DFT results

Task: estimate the r²SCAN result for ZnIn2SiN4 (space group I-42m).
Answer: calculated bandgap energy 1.28 eV

Task: estimate the r2SCAN+U result for SrCa2V2O8 (space group R-3).
Answer: surface oxygen vacancy formation energy 4.58 eV

Task: estimate the r²SCAN result for a (10-10)-oriented hexagonal Sn3Mg2O8 surface (space group P63mc, #186).
Answer: IP 7.09 eV

Task: estimate the HSEsol result for tetragonal Zn8HfSi7Sb16 (space group I-4, #82).
Answer: calculated bandgap energy 0.97 eV

Task: estimate the r²SCAN result for the (10-10) surface of LaIr5 (space group P6/mmm).
Answer: surface energy per unit area 1.73 J/m^2

Q: What does r²SCAN give for a (112)-oriented orthorhombic CoMoB2 surface (space group Pnma, #62) (spin-unpolarized)?
A: The surface energy per unit area is 2.87 J/m^2.

Task: estimate the LDA result for titanium aluminum carbide 312 MAX phase.
Answer: formation enthalpy -0.85 eV/atom

Task: estimate the r2SCAN+rVV10 result for triclinic PbRb2O2 (space group P-1, #2).
Answer: density 5.59 g/cm³, formation energy ΔEcp relative to the most competing phases -12 meV per atom and cohesive energy (E_coh) 3.50 eV/atom

Q: What does HSEsol give for monoclinic BaSCNCl (space group P21/m, #11)?
A: The calculated bandgap energy is 5.15 eV.

Task: estimate the r²SCAN result for the (10-11) surface of Hf3Zr9O4 (space group R32).
Answer: surface energy per unit area 2.01 J/m^2

Task: estimate the r²SCAN result for TiPt2Cu (space group Pmmn).
Answer: density 14.59 g/cm³, formation energy ΔEcp relative to the most competing phases 17 meV per atom, cohesive energy (E_coh) 5.79 eV/atom and DOS(EF) 0.42 per eV per atom

Q: What does r²SCAN give for monoclinic BeZr16BC8O6 (space group P2/m, #10) (spin-unpolarized)?
A: The formation enthalpy is -1.61 eV/atom.